Calculated properties

formula  symmetry  case  method  remark  result
gallium arsenide  F-43m, No. 216  periodically ordered alloy containing 1 Y_Ga per 8 Ga lattice sites, cell formula Ga₇YAs₈, SG F-43m, charge 0, tensile axis [111], other σij = 0  PBEsol  -  true tensile stress (at 1% tensile strain) 0.79 GPa; true tensile stress (at 2.5% tensile strain) 2.01 GPa; true tensile stress (at 5% tensile strain) 4.02 GPa; true tensile stress (at 7.5% tensile strain) 5.87 GPa; true tensile stress (at 10% tensile strain) 7.37 GPa; true tensile stress (at 12.5% tensile strain) 8.22 GPa
bare Ru(0001)  -  C atom (in C3NiO3; bonded to O and Ni) of the adsorbed product of the step Ni(CO)4 → Ni(CO)3* + CO*, coverage 0.99 per nm²  PBEsol ΔSCF on r2SCAN+rVV10 geometries  its lab check passed, but had no case like this; the product may have lower forms  core-level C 1s binding energy (from the Fermi level, calibrated to one measured line) 285.82 eV
copper  -  V_Cu-Cr_Cu complex, in the energetically most favorable arrangement on its migration route  r2SCAN  a rival form or path lies close; the same calculation in PBEsol missed its lab check  lowest principal value of the elastic dipole (positive if it expands the crystal) -1.4 eV; middle principal value of the elastic dipole (positive if it expands the crystal) 0.4 eV; highest principal value of the elastic dipole (positive if it expands the crystal) 1.2 eV
silanol-terminated SiO₂(101) in the α-cristobalite structure, αOH = 4.9 OH/nm² (single silanols only)  -  reaction O-SiPh(OMe)2* + H2O → O-Si(OH)(OMe)2* + C6H6 (co-reactant's ligand exchange; following O-H* + SiPh(OMe)3 → O-SiPh(OMe)2* + MeOH; the grafted Si is bonded to one O of the surface), surface supercell of 1.63 nm²  r2SCAN+rVV10  -  zero-point correction to the activation barrier (from the adsorbed state) -0.14 eV; zero-point correction to the transition-state energy (relative to the separated reactants) -0.02 eV; zero-point correction to the adsorption energy before reaction 0.12 eV; zero-point correction to the reaction energy (from the separated reactants to the separated products) 0.07 eV
fluorinated rutile SnO₂(110) surface (4.7 terminal and 4.7 bridging F per nm²) after adsorption of 0.8 HF per nm²  -  cell area 1.29 nm²  r2SCAN+rVV10  sensitive to the slab's thickness  highest occupied level of the slab's upper half (relative to vacuum) -9.95 eV; lowest unoccupied level of the slab's upper half (relative to vacuum) -7.78 eV
amorphous phase of In-Ga-Zn-O with 1:1:4 cation stoichiometry  -  O atom (bonded to 1 Ga and 3 Zn; 3.93 Å from the defect) at interstitial H (charge +1; as a hydroxyl; nearest metals In at 2.5 Å, Zn at 2.5 Å, Zn at 2.5 Å, Zn at 2.7 Å and In at 2.8 Å)  HSE06 on r2SCAN geometries  such values missed their lab check; a learned potential made the glass; includes a lasting rearrangement of the glass  quadrupole coupling C_Q of ¹⁷O -2.67 MHz
HfSiO₄/Si(001)  -  O atom (bonded to 2 Si at 1.63 to 1.64 Å with an angle of 145°; 4.1 Å from the defect's centre; 0.1 Å into the Si from the interface) at a Si dangling bond (backed by three Si) (charge +1; 1.0 Å into the Si from the interface) in a stack  r2SCAN ΔSCF on HSE06 geometries  atoms' shifts narrowly missed their lab check; one small model of the interface; a final state kept from drawing electrons into an empty level; includes this model's interface dipole  core-level O 1s binding-energy shift (relative to the mean line inside the amorphous HfSiO4 without the defect) 0.02 eV
isolated slab with 4 metal-atom layers built from bulk ferroelectric Pca21 ZrO₂ in the (100) orientation  -  polar c axis, 2 O replaced with F (2 F per O) on each face of a 26 Å² surface cell  r2SCAN+rVV10  not checked against measurements  change from the bulk in the spacing between cation layers 1 and 2 (counted from the surface, mean of both faces) 0.9 %; change from the bulk in the spacing between cation layers 2 and 3 (counted from the surface, mean of both faces) -0.1 %
gas-phase reaction Sn(tBu)(NMe2)3 → SnH(NMe2)3 + Me2C=CH2  -  -  ωB97M-V//PBE0-D3(BJ)  not checked against measurements  reaction enthalpy at 298 K 88.9 kJ/mol; Gibbs energy of reaction at 298 K and 1 bar 35 kJ/mol; Gibbs energy of reaction at 500 K and 1 bar -4 kJ/mol; Gibbs energy of reaction at 700 K and 1 bar -42 kJ/mol
H₂O + Cl → HCl + OH reaction with all species adsorbed on Al/Co-terminated CoAl(110)  -  -  rev-vdW-DF2  -  O-H distance in the transition state (breaking bond) 2.65 Å; H-Cl distance in the transition state (forming bond) 1.31 Å; magnitude of the transition state's imaginary frequency (rigid slab) 153 cm-1; net Bader charge on the adsorbate in the transition state -0.85 e; zero-point correction to the forward barrier -0.11 eV
a vacancy of Se beside a vacancy of Se in the same plane in free-standing monolayer 1T-SnSe2  -  -  HSE06  such sites, shapes and spins missed their lab check  net spin moment (charge +2) 0.0 μB; net spin moment (charge 0) 0.0 μB; net spin moment (charge -1) 1 μB; net spin moment (charge -2) 0.0 μB
non-crystalline Si₃N₄ with 4.3 surface NH₂ and 4.3 surface NH per square nanometer  -  reaction [CHO2]* + MoCl5 → Cl* + [CHO2]MoCl4 at a full inhibitor layer of HCOOH (bound by HCOOH + NH2* → CHO2* + NH3; 4.3 per nm²), less one molecule per cell,, cell footprint 1.16 nm², gas pressure set to 10 Pa  transition-state theory on optB88-vdW//r2SCAN+rVV10  not checked against measurements; an unconfirmed saddle; its edge-sharing tetrahedra may be unusually reactive; one patch of a glass that a learned potential made; the separated products may be too high; the slab has a lower form; with estimated vibrations  log10 of the net rate per site in s⁻¹, ignoring competing reactions (250 °C) -4.1; log10 of the net rate per site in s⁻¹, ignoring competing reactions (400 °C) -3.3; log10 of the net rate per site in s⁻¹, ignoring competing reactions (550 °C) -2.8
monoclinic hafnium oxide  -  V_O-La_Hf complex, charge -2, spin 1/2, on the O site with 3 Hf at a mean 2.08 Å, about C1 symmetry, nucleus: Hf with 7 O at 2.05 to 2.24 Å, 3.53 Å from the atom with the most spin  r2SCAN on HSE06 geometries  hardly checked against measurements for such a metal; the orbital term is left out, and may be large; the isotropic part lacks core polarization  isotropic ¹⁷⁷Hf hyperfine coupling a 14.0 MHz; axial ¹⁷⁷Hf hyperfine coupling b (A∥ = a + 2b) 0.52 MHz
SiBrI adsorbed on the (010) surface of ScSi with mixed Sc/Si termination (lattice parameters c < a < b)  -  -  optB88-vdW//rev-vdW-DF2  the same calculation in rev-vdW-DF2 missed its lab check; some starts fell apart, so it may be short-lived  formation energy (against HBr(g), SiH4(g), HI(g) and H2(g)) -3.43 eV
MoCl adsorbed on Mo(321) with an Cl precoverage of 7.2 nm⁻²  -  A = 1.11 nm²  optB88-vdW//rev-vdW-DF2  the same calculation in rev-vdW-DF2 missed its lab check on clean surfaces; the layer rearranges into a higher form than its reference, and a lower one may exist; an adsorbed state may be short-lived  formation energy (against Mo(s), HCl(g) and H2(g)) -0.09 eV; change in adsorption energy from the clean surface (positive if weaker) 1.79 eV
CH₃CHC(a) → CH₂CHC(a) + H(a) on Al₃Sc(111)-Al/Sc  -  -  harmonic transition-state theory on r2SCAN+rVV10//rev-vdW-DF2  the same calculation in rev-vdW-DF2 missed its lab check on barriers  log10 of the forward rate constant in s⁻¹ (200 °C) 5.2; log10 of the forward rate constant in s⁻¹ (300 °C) 6.4; log10 of the forward rate constant in s⁻¹ (400 °C) 7.2; log10 of the backward rate constant in s⁻¹ (300 °C, per site at unit coverages) 8.2
CuAu-I ordered InGaAs₂  -  migration of the zirconium interstitial, an ordered alloy, path: the lowest for long-range travel within one plane, charge +2  HSE06  not checked against measurements  lowest principal value of the saddle's elastic dipole less the ground state's orientation average (positive if it expands the crystal) -6.2 eV; middle principal value of the saddle's elastic dipole less the ground state's orientation average (positive if it expands the crystal) -3.0 eV; highest principal value of the saddle's elastic dipole less the ground state's orientation average (positive if it expands the crystal) 0.0 eV
CH₃CH(CH₃)NCH₂(a) → CH₃CH(CH₃)NCH(a) + H(a) on NiSi(111)-Ni/Si  -  -  harmonic transition-state theory on optB88-vdW//rev-vdW-DF2  the same calculation in rev-vdW-DF2 missed its lab check on barriers  log10 of the forward rate constant in s⁻¹ (200 °C) 6.2; log10 of the forward rate constant in s⁻¹ (300 °C) 7.5; log10 of the forward rate constant in s⁻¹ (400 °C) 8.4; log10 of the backward rate constant in s⁻¹ (300 °C, per site at unit coverages) 6.8; log10 of the reaction probability per collision from the gas (300 °C) 0.0
Si-N bond breaking by HF₂⁻(aq) in SiBN modeled as a Si(NH₂)₃-NHBH₂ cluster  -  explicit solvation by 3 further H2O, 1 mol dm⁻³ etchant, by an associative mechanism  ωB97M-V/SMD//B3LYP-D4  this method missed its lab check  electronic energy of the reactant complex relative to the separated reactants -47.2 kJ/mol; electronic energy of the first transition state relative to the separated reactants (Si-F forms) -38.7 kJ/mol; electronic energy of the first intermediate relative to the separated reactants (adduct) -102.4 kJ/mol; electronic energy of the second transition state relative to the separated reactants (H transfer) 0.0 kJ/mol; electronic energy of the second intermediate relative to the separated reactants (adduct) -20.8 kJ/mol; electronic energy of the third transition state relative to the separated reactants (Si-N breaks and H transfer) 0.9 kJ/mol
gallium nitride  -  Fᵢ center, N_defect = 1e20 cm^-3, charge state -1, free-carrier scattering omitted  PBEsol (partly with r2SCAN force constants) + T-matrix and Boltzmann transport  the same calculation in r2SCAN missed its lab check on dopants that give free carriers; the defect's scattering is probably a little low  mean phonon-defect scattering rate (1 THz) 0.063 ns⁻¹; mean phonon-defect scattering rate (1.5 THz) 0.31 ns⁻¹; mean phonon-defect scattering rate (2 THz) 0.97 ns⁻¹; mean phonon-defect scattering rate (3 THz) 4.7 ns⁻¹; mean phonon-defect scattering rate (4 THz) 18 ns⁻¹; mean phonon-defect scattering rate (6 THz) 30 ns⁻¹
MgO  Fm-3m  vacancy of O, in its lowest form at each charge  DD-r2SCAN  not checked against measurements  relaxation volume (charge +2, Fermi level at the valence band top) 5.9 Å³; relaxation volume (charge +2, Fermi level at the conduction band bottom) 26.6 Å³; slope of the formation energy with tensile biaxial strain in the (001) plane (charge +2, Fermi level at the valence band top) -93 meV/%; slope of the formation energy with tensile strain under uniaxial stress along [110] (charge +2, Fermi level at the valence band top) -44 meV/%
reaction AlH3(N(CH3)3)* → AlH2(N(CH3)3)* + H* on Al-terminated γ-TiAl(110)  -  -  r2SCAN+rVV10//rev-vdW-DF2  the same calculation in rev-vdW-DF2 missed its lab check; the slab's lower magnetic state isn't used  activation barrier from the adsorbed reactant 0.23 eV; energy of the transition state relative to the gas-phase reactant -1.94 eV
gas-phase reaction Si(CH3)3(NHSi(CH3)3) + SiH(OSiH3)3 → SiH(CH3)3 + Si(CH3)3(NHSi(OSiH3)3)  -  second reactant: a molecular model of a hydride; surface modeled: silica  ωB97X-D3(BJ)  -  Si-N distance (reacting bond in the first reactant) 1.73 Å; Si-N Mayer bond order (reacting bond in the first reactant) 1.08; Hirshfeld charge on the Si at the reaction site in the first reactant 0.42 e; Si-H distance (reacting bond in the second reactant) 1.47 Å; Si-H Mayer bond order (reacting bond in the second reactant) 0.97; Hirshfeld charge on the Si at the reaction site in the second reactant 0.56 e
exchange reaction SiH₃N(CH₃)₂(g) + SiCl₄(g) → SiH₂ClN(CH₃)₂(g) + SiHCl₃(g)  -  -  PW6B95-D3(BJ)//ωB97X-D3(BJ)  not checked against measurements  activation enthalpy at 298 K (from separated reactants, singlet path) 126.8 kJ/mol
reaction CN* → C* + N* on N/Ti-terminated TiN(100)  -  -  harmonic transition-state theory on rev-vdW-DF2  this method missed its lab check on barriers; a much lower path may exist  log10 of the forward rate constant in s⁻¹ (200 °C) -24.1; log10 of the forward rate constant in s⁻¹ (300 °C) -17.8; log10 of the forward rate constant in s⁻¹ (400 °C) -13.3; log10 of the backward rate constant in s⁻¹ (300 °C, per site at unit coverages) 6.5
reaction Ti(N(CH3)2)* → Ti* + N(CH3)2* on Si-terminated C49-TiSi2(021) (axes a < c < b)  -  -  r2SCAN+rVV10//rev-vdW-DF2  the same calculation in rev-vdW-DF2 missed its lab check  activation barrier from the adsorbed reactant 1.38 eV
gaseous CoO⁻  -  quintet, anion of: cobalt monoxide  ωB97M-V//ωB97X-D3(BJ)  the triplet is spin-contaminated, so the true gap may differ much; a ground state's spin is unsure  electronic energy of the triplet relative to the quintet 0.14 eV
gaseous TaOCl2  -  name: dichlorooxotantalum  ωB97X-D3(BJ)  -  Ta-O distance 1.701 Å; Ta-Cl distance (center to ligand) 2.296 Å; Cl-Ta-Cl angle 131 degrees; Cl-Ta-O angle 115 degrees
wurtzite AlN:O with 6.25% anion-site substitution and 2.08% of cation sites vacant for charge compensation  -  (0001) film at 0% biaxial strain, Al47N45O3 cell, single domain  r2SCAN+rVV10  -  clamped-ion piezoelectric constant e33 -0.42 C/m²; internal-strain part of the piezoelectric constant e33 1.89 C/m²; clamped-ion elastic constant C33 460 GPa
C₂H₂ adsorbed on the hydroxylated anatase TiO₂ (001) surface (4.7 terminal OH nm⁻²)  -  undissociated, 0.78 molecules/nm²  RPBE-D3//r2SCAN+rVV10  not checked against measurements; the real surface's reconstruction is left out  adsorption energy (negative if bound) -0.34 eV
RuAl  Pm-3m  Fe on Al's site  r2SCAN  -  relaxation volume (216-site supercell) -1.1 Å³; distance from the defect atom to the nearest Ru atom 2.56 Å; Bader charge of the Fe defect atom 0.53 e; local magnetic moment of the Fe defect atom along the cell's 2.78 μB
aqueous conversion of [CdF3(H2O)2]⁻ (distorted trigonal bipyramidal, singlet) to [CdF3(H2O)4]⁻ (pentagonal bipyramidal, singlet)  -  balanced with H2O(l)  PBE0-D3(BJ)/SMD//B3LYP-D4 with no outer waters  not checked against measurements  standard Gibbs energy change at 25 °C 16.1 kJ/mol